DFT results

W (110), bare, reaction HfI4 → HfI3* + I* at a full inhibitor layer of ethanol (bound by EtOH → C2H5O* + ½ H2; 6.7 per nm²), less one molecule per cell,, 1.48 nm² surface unit cell by rev-vdW-DF2//r2SCAN+rVV10 (remark: not checked against measurements; a lower path may exist; from a constrained structure, not a true saddle; the inhibitors move aside, over an unknown barrier; the reference layer relaxed to a lower form; the top may be a constrained point on the way into the layer) => transition-state energy (relative to the separated reactants) 0.11 eV, shift of the transition-state energy by the inhibitor (inhibited less uninhibited surface, each at its best site) 4.81 eV
bare Mo(110), reaction MoCl5 → MoCl4* + Cl* at a full inhibitor layer of butylphosphonic acid (bound by BuPO3H2 → PC4H10O3* + ½ H2; 5.9 per nm²), less one molecule per cell,, 1.54 nm² cell by rev-vdW-DF2//r2SCAN+rVV10 (remark: not checked against measurements; an unconfirmed saddle; the inhibitors move aside, over an unknown barrier; the reference layer relaxed to a lower form) => transition-state energy (relative to the separated reactants) -0.43 eV